First-principles data

[r²SCAN+U] NiPd3O4 (Cmmm): calculated density = 7.56 g cm⁻³, energy above the convex hull of competing phases = 55 meV per atom, total DOS at the Fermi energy = 0.06 per eV per atom
[r2SCAN] NaBaNb2O6 (Fm-3m): calculated density = 5.61 g cm⁻³, energy above the convex hull of competing phases = -4 meV per atom, crystal binding energy relative to isolated atoms = 6.22 eV/atom, total DOS at the Fermi energy = 0.18 per eV per atom
[r2SCAN] Rb4SnO4 (P-1): calculated density = 4.29 g cm⁻³, energy above the convex hull of competing phases = -77 meV per atom, crystal binding energy relative to isolated atoms = 3.58 eV/atom
[r2SCAN] BaHfSe3 (Pbca): calculated density = 6.33 g cm⁻³, energy above the convex hull of competing phases = 27 meV per atom, crystal binding energy relative to isolated atoms = 5.10 eV/atom